First-principles data

At the r2SCAN level, a Ga-on-Al substitution (next to 3 P and 1 Sb) in ordered In0.75Al0.25P0.5Sb0.5 in P1, No. 1 (1 in every 4 substituted) shows a lattice parameter a of 4.321 angstrom, a b-axis length of 8.300 angstrom, a c-axis lattice parameter of 13.48 angstrom, a mean distance between the dopant and its 4 nearest neighbours of 2.533 angstrom and a relative change in volume per atom of 0.102 %.
According to r2SCAN+D3(BJ), NaH2I in P21/m has a lattice parameter a of 4.421 angstrom, a b-axis length of 4.447 angstrom and a c-axis lattice parameter of 9.395 angstrom.